Simulation summary

ordered ZnGa0.5Al0.5 in No. 160 by r2SCAN+rVV10 -> incompressibility 85 GPa
N2O7Ti in No. 36 by r2SCAN+rVV10 -> incompressibility 29 GPa
Cs2Te3 in No. 36 by DFT (PBEsol) -> incompressibility 15 GPa
Al2Os in No. 180 by DFT (r2SCAN) -> incompressibility 206 GPa
B2In2Mg3 in No. 166 by DFT (r2SCAN) -> incompressibility 73 GPa
NNb13Sc in No. 123 by DFT (r2SCAN) -> incompressibility 174 GPa
Fe2Ga in Cmmm by DFT (r2SCAN) -> incompressibility 145 GPa
Sn3S4 in Pm-3m by r2SCAN+rVV10 -> incompressibility 70 GPa